| Formula | Space group | Case | Method | Remark | Result |
|---|---|---|---|---|---|
| KCsCAs2 | C2/m | 4 + 4 superlattice | AM05 | doubtful: it includes the strain energy of another functional's geometry | formation energy 0.07 eV per atom |
| ordered PbSnTe0.5S0.5Se | Cm | 2 + 2 superlattice | r2SCAN+rVV10 | - | CBM effective mass 0.24 m0 |